DFT results

RbCdScTe3 (space group Cmcm) was studied in DFT-PBEsol, where its volume equals 32.7 Å³ per atom.

Within isotropic Eliashberg theory in PBEsol, In2Nb2TiLi (space group P4mm) is found to have a superconducting temperature by isotropic Eliashberg theory of 2.7 K.

Within DFT-HSE06, BaB2O2(OH)2 (space group C2/m) is found to have a calculated least direct gap of 4.90 eV.

Measurements on PbI2 (P-3m1) find a band gap of 2.3 eV. PbI2 (space group Fd-3m) was studied in DFT-HSE06, where its calculated band gap equals 3.37 eV.

Within DFT-r2SCAN, MgNa2SiS4 (space group Pc) (remark: without LO-TO splitting) is found to have a top optical phonon of 543 cm⁻¹.

Within r2SCAN+rVV10, SnI3F (space group R3m) is found to have a volume of 37.7 Å³ per atom.

Ti3Al2S6Cl6 (space group P-31m) was studied in r2SCAN+D4, where its density equals 2.79 g/cm³ and its energy above competing phases equals 5 meV/atom.

Within r2SCAN+rVV10, CdBa2TeO6 (space group Fm-3m) is found to have a volume of 14.5 Å³ per atom.

Within DFT-r2SCAN, Ni3LaBaAs3O (space group P4/nmm) is found to have a net moment of 0.00 μB per atom.

Within DFT-r2SCAN, AlLiS2 (space group Pna2_1) is found to have a volume of 19.9 Å³ per atom.

Within DFT-r2SCAN, AlRuMg2 (space group F-43m) is found to have a volume of 15.7 Å³ per atom.

Within DFT-r2SCAN, CaTl2In (space group P4/mmm) is found to have a net moment of 0.00 μB per atom.

pyrite-type MgTe2 was studied in DFT-HSE06, where its calculated least direct gap equals 1.84 eV.

Measurements on SnMn3N (Pm-3m) find a saturation moment per atom of 0.396 μB (perovskite, ferromagnetic, per Mn atom). antiperovskite SnMn3N (space group Pm-3m) was studied in DFT-r2SCAN (remark: the magnetic order is undecided), where its net moment equals 0.00 μB per atom.

Within r2SCAN+rVV10, RaNaF3 (space group P4/mbm) is found to have a volume of 15.6 Å³ per atom.

elpasolite BiKCs2Cl6 was studied in r2SCAN+rVV10, where its energy of formation equals -1.94 eV per atom.

Within r2SCAN+rVV10, Sr3(BO3)2 (space group R-3c) is found to have a calculated Kane energy of the transition across the least direct gap of 0.00 eV.

Within DFT-HSE06, ZnBa2Br6 (space group Fm-3m) is found to have a calculated least direct gap of 4.29 eV.

Within DD-r2SCANH with spin-orbit coupling, GaBO2Te (space group C2) is found to have a calculated band gap of 2.72 eV.

In the lab, Ag2Te (P21/c) shows a density of 8.4 g/cm³ (hessite). beta-Ag2Te (space group P21/c) was studied in DFT-HSE06, where its density equals 8.13 g/cm³ and its energy above competing phases equals 12 meV/atom.

Within DFT-r2SCAN, RuSc3Y3Te2 (space group P-62m) is found to have an energy of formation of -0.88 eV per atom.

Within r2SCAN+rVV10, AlTlO2 (space group I-42d) is found to have a highest vibration at Γ, without the longitudinal shift of 878 cm⁻¹.

BaZn2 (space group Imma) was studied in r2SCAN+rVV10, for the best-conducting or the mean polarisation, where its energy of the lowest plasmon for the best-conducting or the mean polarisation equals 10.20 eV.

Pd2YGe2 (space group I4/mmm) was studied in DFT-r2SCAN, where its density equals 8.16 g/cm³, its energy above competing phases equals -24 meV/atom, its cohesive energy equals 4.85 eV/atom and its states at Fermi level equals 0.47 per eV per atom.

CuBaSeF (space group P4/nmm) was studied in r2SCAN+rVV10, where its net moment equals 0.00 μB per atom.

TcCdNa3O6 (space group C2) was studied in DFT-r2SCAN, where its volume equals 13.1 Å³ per atom.

In the lab, Na2GeSe3 (monoclinic, second modification) shows a density of 3.72 g/cm³ (X-ray density). Within r2SCAN+rVV10, Na2GeSe3 (space group Cmc2_1) is found to have a density of 3.48 g/cm³, an energy above competing phases of 45 meV/atom and a cohesive energy of 3.25 eV/atom.

Within DFT-r2SCAN, CuLiS (space group P4/nmm) is found to have a volume of 13.9 Å³ per atom.

IO2F (space group Cc) was studied in DFT-r2SCAN, where its static permittivity equals 8.4.

Be15Cu8Hf6 (space group Fm-3m) was studied in DFT-r2SCAN, where its density equals 8.49 g/cm³, its energy above competing phases equals -58 meV/atom, its cohesive energy equals 4.64 eV/atom and its states at Fermi level equals 0.30 per eV per atom.

AlNi4B4 (space group Immm) was studied in DFT-r2SCAN, where its shear modulus equals 105.2 GPa and its Young's modulus equals 274 GPa.

Within a fit to the RPA's screening (on r2SCAN's bands), KBeSb (space group P-6m2) is found to have an inverse range of the screening of 1.11 Å⁻¹.